Simulation summary

Formula	Space group	Case	Theory	Result
Hf₂Zr₃S₇Se₃	#156	(0001) in-plane biaxial strain of -3%	rev-vdW-DF2	elastic strain energy 21.40 meV per atom; average in-plane stress (σ_xx + σ_yy)/2 (tensile > 0) -4.923 GPa
RuCo₂NiSi₈	#12	+1% biaxial (010) strain at constant perpendicular cell length	SevenNet-0 (machine-learned potential)	elastic strain energy 2.745 meV per atom; average in-plane stress (σ_xx + σ_yy)/2 (tensile > 0) 3.160 GPa
Nb3AsP2	C2	-0.8% biaxial strain in the (001) plane	r²SCAN	elastic strain energy 3.082 meV per atom; average in-plane stress (σ_xx + σ_yy)/2 (tensile > 0) -3.554 GPa
OsGe	P213	+0.8% biaxial strain in the (111) plane	PET-OMAD-S+D3(BJ) (machine-learned potential)	elastic strain energy 2.039 meV per atom; average in-plane stress (σ_xx + σ_yy)/2 (tensile > 0) 2.944 GPa
MgSnO₂	#74	+1.5% [010] uniaxial strain, lateral dimensions fixed	LDA	elastic strain energy 2.558 meV per atom; uniaxial stress σ (positive in tension) 3.359 GPa
Cs2SeBr6	Fm-3m	+2.4% uniaxial strain along [111], other dimensions held	PBEsol	elastic strain energy 1.100 meV per atom; uniaxial stress σ (positive in tension) 0.468 GPa
CoNi₃O₄	#65	+1% uniaxial deformation along [001]	rigid-ion Morse (force field)	elastic strain energy 0.789 meV per atom; uniaxial stress σ (positive in tension) 2.700 GPa
YFe₂	#194	(0001) in-plane biaxial strain of +2.25%	SevenNet-l3i5 (machine-learned potential)	elastic strain energy 6.829 meV per atom; average in-plane stress (σ_xx + σ_yy)/2 (tensile > 0) 3.015 GPa